First-principles data

When MgNbAl₄ (F-43m) is calculated with DFT-r2SCAN, the atomic volume is 16.6 Å3/atom. We ran DFT-r2SCAN on WPd3 (I4/mmm) (+2% uniaxial strain along [110]) (remark: without LO-TO splitting) and found that its highest optical phonon frequency at Γ is 230 cm^-1. We ran DFT-r2SCAN on Mn₃Co₄Ge (I4/mmm) (+1.6% biaxial strain in the (100) plane) and found that its cell parameter along the c axis is 11.58 Å, its mass density is 8.367 g/cm^3, its mean nearest-neighbour (NN) spacing is 2.456 Å, its shortest Co nearest-neighbour distance is 2.451 Å, its distance from Co to its farthest first-shell neighbor is 2.507 Å and its strain perpendicular to the (100) plane is -1.013 %. We ran SG4 on Sc₂CuGa (P4/mmm) and found that its stiffness matrix element C33 is 125.6 GPa, its stiffness matrix element C44 is 70.65 GPa, its Poisson's ratio (Voigt–Reuss–Hill average) is 0.281, its polycrystalline longitudinal elastic wave velocity vl is 5.417 km s⁻¹, its transverse elastic wave velocity in the polycrystal is 2.991 km s⁻¹ and its elastic Debye temperature θD is 381.6 K. When Li2CdSiS3Te (Cm) is calculated with DFT-r2SCAN, the enthalpy of formation is -1.00 eV atom⁻¹. We ran r2SCAN+SOC on Sr₃PBr₃ (Pm-3m) and found that its atomic volume is 34.0 Å3/atom. When NbVW2 (Fm-3m) is calculated with MACE-MPA-0 (machine-learned potential), the GH is 82.05 GPa, the Young's modulus (Voigt–Reuss–Hill average) is 224.2 GPa, the stiffness matrix element C11 is 464.2 GPa, the stiffness matrix element C12 is 186.8 GPa, the stiffness matrix element C44 is 56.91 GPa and the Poisson's ratio (Voigt–Reuss–Hill average) is 0.366. When TaTiVN₃ (P-6) is calculated with SevenNet-0 (machine-learned potential), the atomic volume is 10.8 Å3/atom. We ran PET-OMAD-S (machine-learned potential) on AgNb₂B₆ (P6/mmm) and found that its bulk elastic modulus is 237 GPa. We ran DFT-r2SCAN on W₃Si₅Ge (C2) (remark: doubtful: the gap is so narrow that the bands may be crossed or inverted) and found that its calculated electronic band gap is 0.08 eV. When SbSO3F (P21/m) is calculated with WC, the calculated direct gap Eg,dir is 3.533 eV. We ran B3LYP on Cu₂ZnSiS₂Te₂ (C2) (remark: without LO-TO splitting) and found that its highest optical phonon frequency at Γ is 447 cm^-1. When wurtzite BeSe (+1.5% shear strain between [1-100] and [11-20]) is calculated with DFT-r2SCAN, the strain energy is 0.682 meV per atom and the τ_shear is 0.847 GPa. We ran PBEsol+DMFT on MgMn₂Hg₂Te₅ (Imm2) (on the lattice of MgCd2Hg2Te5) and found that its maximum long-time d-shell magnetic moment in the paramagnetic phase is 4.841 μ_B and its largest instantaneous d-shell magnetic moment is 4.858 μ_B. We ran LAK on Na₂Tl₃Br₅ (C2/m) (remark: doubtful: it includes the strain energy of another functional's geometry) and found that its enthalpy of formation is -1.48 eV atom⁻¹. When AuPd₄ (I4/mmm) is calculated with HSEsol, the lowest zone-center optical phonon frequency (negative if imaginary) is 96.45 cm^-1.